Calculated properties

At the r²SCAN+U+rVV10 shifted to the HSE06 gap level, tetragonal Rb2WBr2Cl4 (I4/mmm, tetragonal) shows a calculated onset above band gap of 1.61 eV, an onset of direct absorption at 10 per μm of 3.09 eV, a direct absorption at 589 nm of 0.00 per μm and an efficiency of an ideal solar cell 0.5 μm thick by direct absorption of 3.7 %.

At the r²SCAN level, YIn2CrS6 (R3) shows an electron density of states mass of 4.4 m_e, an effective density of conduction states at 300 K of 2.3e+20 per cm³, a distance to the next conduction band of its spin of 0.01 eV, a hole mass of 3.3 m_e, a hole density of states mass of 5.1 m_e and an effective density of valence states at 300 K of 2.9e+20 per cm³.

At the r²SCAN+rVV10 level, monoclinic KSn3Br7 (C2/m, monoclinic) shows a distance to the next valence band of 0.22 eV.

At the r²SCAN+rVV10 level, cubic Ca4As3 (I-43d, cubic) shows an elastic constant (C11) of 101 GPa, an elastic constant (C12) of 25.3 GPa and an elastic constant (C44) of 21.3 GPa.

According to r²SCAN, monoclinic Zr2Pt2Zn3 (C2/m, monoclinic) has a field gradient Vzz (Zr) of -3.50 ×10²¹ V/m², a field gradient's asymmetry (Zr) of 0.03, a quadrupole coupling size (Zr) of 14.9 MHz and a highest NQR line (Zr) of 4.47 MHz.

According to r²SCAN+rVV10, trigonal ordered HgSe0.5S0.5 (P3m1, trigonal) has an interband ε2 (3 eV) of 5.7 and an interband ε2 (5 eV) of 4.7.

According to r²SCAN, hexagonal LaHPo (P-6m2, hexagonal) has a volume of 24.3 Å³/atom.

According to r²SCAN+rVV10, Na2UPu2S6 (C2/m) has a mean Bader charge (Na) of 0.87 e, a mean Bader charge (U) of 2.11 e, a mean Bader charge (Pu) of 1.81 e and a mean Bader charge (S) of -1.24 e.

According to HSE, tetragonal Cs2SrH2Cl2 (I4/mmm, tetragonal) has a calculated least direct gap of 4.74 eV and a calculated band gap with spin-orbit coupling of 4.74 eV.

According to r²SCAN, trigonal LaRhPdIn (P-3m1, trigonal) has a colour CIELAB (L*) of 75, a colour CIELAB (a*) of 1, a colour CIELAB (b*) of 1 and a colour CIELAB (C*) of 1.

According to r²SCAN, cubic ScMgNiIr (F-43m, cubic) has a permittivity at 633 nm (ε1) of -8.3 and a permittivity at 633 nm (ε2) of 11.

At the r²SCAN level, tetragonal LaNi2RuB (P4/mmm, tetragonal) shows a volume of 14.1 Å³/atom.